First-principles data

Calculations on ScNbO4 in P-4m2 with revPBE (remark: doubtful) yield an electron effective mass of 0.64 m_e.
With PBE, we obtain for Al<sub>2</sub>AsP in R3m an electron effective mass of 0.32 m_e.
Calculations on SnSi<sub>2</sub>O<sub>6</sub> in C2 with PBE yield an electron effective mass of 0.61 m_e.
Calculations on TlBiTeSe in C2/m with LDA yield an electron effective mass of 0.09 m_e.
Calculations on GaAl2PAs2 in I-4m2 with PBE+D3 yield an electron effective mass of 0.13 m_e.
Calculations on Tl<sub>2</sub>Au<sub>2</sub>SnS<sub>4</sub> in Ibam with LDA yield an electron effective mass of 0.38 m_e.
Calculations on MgBi2HfO6 in R3 with LDA yield an electron effective mass of 0.71 m_e.
With r2SCAN, we obtain for GeSi<sub>3</sub>O<sub>8</sub> in C2 (-2.4% equibiaxial strain in (001)) an electron effective mass of 0.57 m_e.
With PBEsol, we obtain for Sc<sub>2</sub>InGaO<sub>6</sub> in P-3m1 (+1.6% equibiaxial strain in (0001)) an electron effective mass of 0.28 m_e.
With r²SCAN+rVV10, we obtain for SnPtS<sub>2</sub>Se<sub>2</sub> in C2/m (remark: doubtful) an electron effective mass of 0.44 m_e.
With WC, we obtain for SrPbZrHfO6 in I-4 (remark: doubtful) an electron effective mass of 0.48 m_e.
Calculations on PbSrSb4O12 in P-31m with PBEsol yield an electron effective mass of 0.39 m_e.